First-principles data

Formula & Symmetry & Case & Method & Remark & Result \\
\hline
BaSr2V3O9 & P-3m1 & - & MACE-MPA-0 (machine-learned potential) & doubtful: the cell and its end members may not have kept one structure & energy of mixing ΔE_mix (reference states: BaVO3 and SrVO3, both in space group Pm-3m) 3.222 meV per atom \\
ScPdAuAg & I-4m2 & - & DFT-PBEsol & - & wavenumber of the lowest-lying optical phonon at the Brillouin zone centre (negative if imaginary) 106.4 cm^-1 \\
WMo2ReSe8 & Pm & two-dimensional crystal, number of layers: 3 & r2SCAN+D3(BJ) & - & cleavage energy E_cl 0.49 J m⁻² \\
Ti5Ru4Rh(101) surface & P4/mmm & 12.0 Å slab & optB88-vdW & doubtful: it includes the strain energy of another functional's geometry & γ_surf 2.92 J m⁻² \\
GeAs2Te4 & R-3m & titanium substituting for germanium (TiGe), site fraction 1/4 & PBEsol+DMFT & - & largest screened d-shell local moment in the paramagnetic phase 2.041 μB; largest instantaneous d-shell magnetic moment 2.394 μB \\
MgInAlO4 & Cm & - & LAK & - & calculated max. energy gap near E_F 3.407 eV; calculated gap between the highest occupied and lowest unoccupied levels 3.407 eV \\
FrCrSe2(11-20) surface & R-3m & 7.7 Å slab & DFT-PBEsol & - & γ_surf 0.36 J m⁻² \\
BaPbOsO6 & P312 & - & DD-PBE0 & - & calculated max. energy gap near E_F 0.839 eV; calculated gap between the highest occupied and lowest unoccupied levels 0.839 eV \\
NiCu3 & I4/mmm & neutral H interstitial, 32-atom cell & DFT-r2SCAN & - & maximum atomic displacement in the host lattice 0.065 Å \\
Cu2InSn(100) surface & Pmmn & 8.2 Å slab & DFT (LDA) & doubtful: it includes the strain energy of another functional's geometry & γ_surf 1.31 J m⁻² \\
Rh6CoNiAl8 & I4/mmm & - & MACE-MPA-0 (machine-learned potential) & - & bulk elastic modulus 196 GPa \\
Mg4La2PtAg & Amm2 & neutral missing lanthanum atom (VLa) (next to 3 Ag and 10 Mg), 32-site supercell, all Δμ = 0 relative to the elemental phases & PET-OMat-S (machine-learned potential) & - & formation energy 1.74 eV \\
CoPtCu(110) surface & P4mm & 3.8 Å slab & WC & - & magnetization M 0.74 μB/atom \\
AgCu3 & R-3m & - & EAM (force field) & - & VRH shear modulus G 48.04 GPa; VRH-averaged elastic modulus E 129.7 GPa; C11 245.2 GPa; C12 118.7 GPa; C13 92.04 GPa; C33 209.5 GPa \\
BaSnRhGe2 & Fmm2 & - & BEEF-vdW & - & calculated energy gap 0.00 eV \\
LaY4Au5 & P4/mmm & - & TM & - & DOS near E_F (about ±0.2 eV) 0.701 states/eV per atom \\